Computed values

orthorhombic silver indium sulfide(100) surface, AgInS2 termination above AgInS2 and AgInS2, from the bulk band edges by HSE06 hybrid DFT -> electron affinity 5.01 eV
Cu4Mo5O17 (P-1), (001) surface, ending in Cu over O, half a plane of O and O, from the bulk band edges by HSE06 hybrid DFT -> electron affinity 4.80 eV
K3LiSi4 (Pnma), (001) surface, ending in 2 K over KSi, from the bulk band edges by HSE06 hybrid DFT -> electron affinity 0.56 eV
RhSi3P3(101) surface (P2_1, No. 4), Si termination above 2 P, from the bulk band edges by HSE06 hybrid DFT -> electron affinity 3.91 eV